compound  case  theory  remark  result
reaction PhEt* + O* → cyclo[C(CHCH3)CHCHCHCHCH]* + OH* on Mo(321)  PhEt: ethylbenzene  harmonic transition-state theory on optB88-vdW//rev-vdW-DF2  the same calculation in rev-vdW-DF2 missed its lab check on barriers  log10 of the site-normalized forward rate constant in s⁻¹ at unit coverages, 200 °C 1.2; log10 of the site-normalized forward rate constant in s⁻¹ at unit coverages, 300 °C 3.2; log10 of the site-normalized forward rate constant in s⁻¹ at unit coverages, 400 °C 4.6; base-10 logarithm of the per-site reverse rate constant in s⁻¹ at 300 °C and unit coverages 1.7
dissociation of adsorbed AlH3(N(CH3)3) into adsorbed AlH3 and adsorbed N(CH3)3 on Ru(0001)  -  harmonic transition-state theory on RPBE//rev-vdW-DF2  it probably has a faster way to split  log10 k_fwd (s⁻¹) at 200 °C 1.9; log10 k_fwd (s⁻¹) at 300 °C 4.0; log10 k_fwd (s⁻¹) at 400 °C 5.5; base-10 logarithm of the per-site reverse rate constant in s⁻¹ at 300 °C and unit coverages 11.8; log10 of the reactive sticking probability at 300 °C 0.0